Computed values

When β-Ga2O3:As (C2/m, [As] = 6.3×10²⁰ cm⁻³, on 1.67% of Ga sites) (r2SCAN cell dimensions of the dopant-free crystal, periodic neutral dopants on 6-coordinate sites with O ligands, local point group m, spin-orbit effects excluded) is calculated with TASK on r²SCAN geometries (remark: not checked against measurements; another form is close in energy, and other methods may prefer it), the calculated mean energy of the impurity band in the gap (above the valence band edge) is 1.81 eV, the calculated bottom of the impurity band in the gap (above the valence band edge) is 1.77 eV, the calculated top of the impurity band in the gap (above the valence band edge) is 1.82 eV, the filling of the impurity band in the gap is 100 %, the share on As of the impurity band in the gap is 29 % and the share on As's neighbors of the impurity band in the gap is 59 %.

When 2H-phase MoS2 (P63/mmc) with 2.08% C-for-S substitution (dopant concentration 7.7×10²⁰ cm⁻³) (layered bulk, periodic dopants (q = 0), undoped r2SCAN+rVV10 cell, w/o SOC) is calculated with HSE06 on r²SCAN+rVV10 geometries (remark: not checked against measurements), the calculated mean energy of the impurity band in the gap (above the valence band edge) is 1.02 eV, the calculated bottom of the impurity band in the gap (above the valence band edge) is 1.00 eV, the calculated top of the impurity band in the gap (above the valence band edge) is 1.07 eV, the filling of the impurity band in the gap is 0.0 %, the share on C of the impurity band in the gap is 20 % and the share on C's neighbors of the impurity band in the gap is 12 %.

We ran LAK on r²SCAN geometries on Zn2SnO4 (P4122) doped to 1.5×10²¹ cm⁻³ with Ge on the Zn sublattice (6.25% of sites) (ordered neutral dopants, site CN = 4 (O neighbors), undoped-host lattice (r2SCAN), site sym. 2, w/o SOC) (remark: not checked against measurements; another form is close in energy, and other methods may prefer it) and found that its calculated mean energy of the impurity band in the gap (above the valence band edge) is 1.85 eV, its calculated bottom of the impurity band in the gap (above the valence band edge) is 1.37 eV, its calculated top of the impurity band in the gap (above the valence band edge) is 1.94 eV, its filling of the impurity band in the gap is 100 %, its share on Ge of the impurity band in the gap is 29 % and its share on Ge's neighbors of the impurity band in the gap is 45 %.

When 2H-phase WS2 (P63/mmc) with 2.08% C-for-S substitution (dopant concentration 7.7×10²⁰ cm⁻³) (layered bulk, periodic dopants (q = 0), undoped r2SCAN+rVV10 cell, w/o SOC) is calculated with LAK on r²SCAN+rVV10 geometries (remark: not checked against measurements; the valence band edge is ill-defined), the calculated mean energy of the impurity band in the gap (above the valence band edge) is 0.40 eV, the calculated bottom of the impurity band in the gap (above the valence band edge) is 0.35 eV, the calculated top of the impurity band in the gap (above the valence band edge) is 0.49 eV, the filling of the impurity band in the gap is 0.0 %, the share on C of the impurity band in the gap is 20 % and the share on C's neighbors of the impurity band in the gap is 11 %.

When S-substituted 4H-SiC (P63mc, 6.25% of Si atoms replaced, dopant density 3.0×10²¹ cm⁻³) (r2SCAN cell dimensions of the dopant-free crystal, periodic neutral dopants, k site 4-fold coordinated by C, local point group m, spin-orbit effects excluded) is calculated with TASK on r²SCAN geometries (remark: not checked against measurements), the calculated mean energy of the impurity band in the gap (above the valence band edge) is 1.52 eV, the calculated bottom of the impurity band in the gap (above the valence band edge) is 0.49 eV, the calculated top of the impurity band in the gap (above the valence band edge) is 2.03 eV, the filling of the impurity band in the gap is 100 %, the share on S of the impurity band in the gap is 29 % and the share on S's neighbors of the impurity band in the gap is 43 %.

We ran TASK on r²SCAN geometries on Se-substituted 4H-SiC (P63mc, 2.78% of Si atoms replaced, dopant density 1.3×10²¹ cm⁻³) (neutral dopant in a periodic supercell, quasi-cubic site with 4 C neighbors, undoped r2SCAN lattice parameters, 3m site symmetry, without SOC) (remark: not checked against measurements; another form is close in energy, and other methods may prefer it) and found that its calculated mean energy of the impurity band in the gap (above the valence band edge) is 2.17 eV, its calculated bottom of the impurity band in the gap (above the valence band edge) is 1.66 eV, its calculated top of the impurity band in the gap (above the valence band edge) is 2.59 eV, its filling of the impurity band in the gap is 100 %, its share on Se of the impurity band in the gap is 22 % and its share on Se's neighbors of the impurity band in the gap is 46 %.

When the F-43m phase of BAs with Cd-for-B substitution at 3.12% of the B positions (doping level 1.1×10²¹ cm⁻³) (neutral dopants on a regular lattice, r2SCAN cell of the dopant-free crystal, SOC off) is calculated with HSE06 on r²SCAN geometries (remark: not checked against measurements; its carriers are neither clearly free nor bound; the valence band edge is ill-defined), the calculated mean energy of the impurity band in the gap (above the valence band edge) is 0.08 eV, the calculated bottom of the impurity band in the gap (above the valence band edge) is -0.22 eV, the calculated top of the impurity band in the gap (above the valence band edge) is 0.40 eV, the filling of the impurity band in the gap is 75 %, the share on Cd of the impurity band in the gap is 12 % and the share on Cd's neighbors of the impurity band in the gap is 26 %.

We ran LAK on r²SCAN geometries on Zn2SnO4 (P4122) with Ce on 6.25% of the Sn sites (7.7×10²⁰ cm⁻³) (periodic array of neutral dopants, at the undoped r2SCAN lattice, no spin-orbit coupling) (remark: not checked against measurements) and found that its calculated mean energy of the impurity band in the gap (above the valence band edge) is 2.29 eV, its calculated bottom of the impurity band in the gap (above the valence band edge) is 2.29 eV, its calculated top of the impurity band in the gap (above the valence band edge) is 2.29 eV, its filling of the impurity band in the gap is 0.0 %, its share on Ce of the impurity band in the gap is 100 % and its share on Ce's neighbors of the impurity band in the gap is 0.0 %.